alpha-cristobalite SiO2 (101) surface, single silanol coverage 4.9 /nm², reaction O-AlMe(OiPr)* + NH3 → O-Al(NH2)(OiPr)* + CH4 (co-reactant's ligand exchange; following O-H* + AlMe2(OiPr) → O-AlMe(OiPr)* + CH4; the grafted Al is bonded to one O and one OH of the surface), slab model with a 1.63 nm² lateral cell
functional: transition-state theory on ωB97M-V//r2SCAN+rVV10 with a CCSD(T) cluster correction
remark: r2SCAN+rVV10 missed its lab check on barriers
log rate (base 10, s⁻¹ per free site) with the gas at 1 Torr as the initial state, at 100 °C: -10.5
log rate (base 10, s⁻¹ per free site) with the gas at 1 Torr as the initial state, at 200 °C: -7.8
log rate (base 10, s⁻¹ per free site) with the gas at 1 Torr as the initial state, at 300 °C: -5.9
log rate (base 10, s⁻¹ per free site) with the gas at 1 Torr as the initial state, at 400 °C: -4.6
log10 k_ads→TS (k in s⁻¹) at 100 °C: -9.7
log10 k_ads→TS (k in s⁻¹) at 200 °C: -4.9

H-terminated Si(001)-(2×1), reaction BCl3(g) + H* → BCl2* + HCl(g) (exchange with a surface group; the two bonds swap partners) at a surface Ge atom next to Si, slab model with a 2.36 nm² lateral cell
functional: transition-state theory on r2SCAN+rVV10
remark: not checked against measurements
log rate (base 10, s⁻¹ per free site) with the gas at 1 Torr as the initial state, at 400 °C: -6.3
log rate (base 10, s⁻¹ per free site) with the gas at 1 Torr as the initial state, at 600 °C: -4.2
log rate (base 10, s⁻¹ per free site) with the gas at 1 Torr as the initial state, at 800 °C: -2.9
log rate (base 10, s⁻¹ per free site) with the gas at 1 Torr as the initial state, at 1000 °C: -2.0
log10 k_ads→TS (k in s⁻¹) at 400 °C: 2.6
log10 k_ads→TS (k in s⁻¹) at 600 °C: 4.8